Computed values

SevenNet-l3i5 (machine-learned potential) run on Pb3Pt2Se2Te3 (R3m) finished: lowest ω_opt(Γ) (< 0 if imaginary) = -61.63 cm^-1
GW (G0W0@HSE06) run on CdMgS2 (R3m) finished: calculated bandgap energy = 3.55 eV
DFT-r2SCAN run on inverse perovskite InTi3N, biaxially strained by +2% in the (001) plane, cell otherwise fixed finished: E_strained − E_unstrained = 10.01 meV/atom, average in-plane stress (tensile positive) = 5.450 GPa
DFT-HSE06 run on CsClF (I4/mmm) finished: calculated minimum vertical band gap = 5.109 eV
WC run on AuRh (I41/amd) finished: DOS near E_F (about ±0.2 eV) = 1.225 states/eV per atom, avg. Fermi velocity v_F = 2.847 10⁵ m/s, DOS spin polarization near E_F = -9.38 %, highest spin magnetic moment among all atomic sites = 0.815 Bohr magnetons
r2SCAN+SOC run on ZnRh2Hf (Pmmm) finished: calculated bandgap energy = 0.00 eV
DFT-HSE06 run on TaZr2Si2 (P4/mbm) finished: calculated bandgap energy = 0.00 eV
mBEEF run on Mo2CSi (P63/mmc), same cell size and shape as Ti2CSi finished: DOS near E_F (about ±0.2 eV) = 0.607 states/eV per atom